DFT results

| compound | space group | method | enthalpy of mixing ΔH_mix from the Pmm2 end members Ga₄Se₄TeS and Al₄Se₄TeS [meV/atom] |
|---|---|---|---|
| Al2Ga2Se4TeS | P1 | DFT (PBEsol) | 1.700 |